{"formula": "Mg7 Se5 Te2", "sg": "R3m", "xc": "PET-OMAD-S (machine-learned potential)", "lowest zone-center optical phonon frequency (negative if imaginary) [cm-1]": 20.08}
{"formula": "As2 Cs4 Cu1 In1", "sg": "C2/m", "xc": "PET-OMAD-S (machine-learned potential)", "formation energy from the elements [eV/atom]": -0.2}
{"formula": "Bi2 C1 N2 O2", "sg": "P-3m1", "xc": "DFT-LDA", "conduction-band effective mass [mₑ]": 0.65}
{"formula": "Nb1 Si1 V2", "sg": "Ama2", "case": "+1% biaxial strain in the (100) plane", "xc": "r²SCAN+SOC", "cell volume per atom [Å^3/atom]": 14}
{"formula": "SrTa2O6", "sg": "P-31m", "case": "+1.2% biaxial strain in the (10-10) plane", "xc": "hybrid DFT (HSE06)", "c [angstrom]": 5.408, "ρ_calc [g/cc]": 6.831, "average nearest-neighbor distance [angstrom]": 2.051, "shortest O–neighbor distance in the first coordination shell [angstrom]": 1.984, "maximum distance from O to its first-shell neighbors [angstrom]": 1.993, "perpendicular strain ε⊥ along the (10-10) normal [%]": -0.848}
{"formula": "Nb3Si5C8", "sg": "P3m1", "case": "at 8 GPa", "xc": "TASK", "electronic DOS in a window of about ±0.4 eV centered on the Fermi energy [states/eV per atom]": 0.303}
{"formula": "Hf3Al5", "sg": "Pmmm", "xc": "DFT-LDA", "remark": "doubtful: it includes the strain energy of another functional's geometry", "formation energy from the elements [eV/atom]": -0.4}
{"formula": "CH4N2Se", "sg": "Pmc21", "case": "on the lattice of CH4N2S", "xc": "r²SCAN+D3(BJ)-ATM+SOC", "remark": "doubtful: a control may not isolate what it is meant to, or may not be quite as described", "theoretical direct band gap [eV]": 3.162}
{"formula": "Al2 Cu4 Ni1 Ti1", "sg": "Pmmm", "case": "+1% biaxial strain in the (010) plane", "xc": "hybrid DFT (HSE06)", "electronic DOS in a window of about ±0.2 eV centered on the Fermi energy [states/eV per atom]": 0.402}
{"formula": "Au4 Li1", "sg": "Immm", "xc": "SevenNet-l3i5 (machine-learned potential)", "formation energy from the elements [eV/atom]": -0.3}
{"formula": "S1 Se5 Sn5 Te4", "sg": "P3m1", "xc": "MN15-L", "electronic DOS in a window of about ±0.4 eV centered on the Fermi energy [states/eV per atom]": 0.204}
{"formula": "MoCo7", "sg": "P-6m2", "xc": "hybrid DFT (HSE06)", "remark": "doubtful: the run may have ended in a false, metastable or unconverged electronic or spin state", "electronic DOS in a window of about ±0.2 eV centered on the Fermi energy [states/eV per atom]": 0.316, "spin polarization P close to the Fermi level [%]": -7.79, "maximum spin magnetic moment on a single atom [μB]": 2.140}
{"formula": "C16H8F6O6S2", "sg": "P-1", "case": "at 1.5 GPa", "xc": "N12", "remark": "doubtful", "directional harmonic mean hole mass ⟨1/mh*⟩⁻¹ [mₑ]": 2.614}
{"formula": "Cl3 Mo1", "sg": "Pm-3m", "case": "at 0.5 GPa", "xc": "DFT (r2SCAN)", "a [angstrom]": 4.762, "ρ_calc [g/cc]": 3.110, "average nearest-neighbor distance [angstrom]": 2.381, "shortest Mo–neighbor distance in the first coordination shell [angstrom]": 2.381, "maximum distance from Mo to its first-shell neighbors [angstrom]": 2.381, "relative change in volume ΔV/V0 [%]": -0.778, "measured": "Cl3 Mo1 (phase not stated) at ambient pressure: density 3.74 g/cm³"}
{"formula": "Ni2AuCuIn2", "sg": "P-6m2", "xc": "r²SCAN+rVV10", "electronic DOS in a window of about ±0.2 eV centered on the Fermi energy [states/eV per atom]": 0.485}
{"formula": "Mo1 Ru8", "sg": "I4/mmm", "xc": "MACE-MPA-0 (machine-learned potential)", "K0 [GPa]": 318}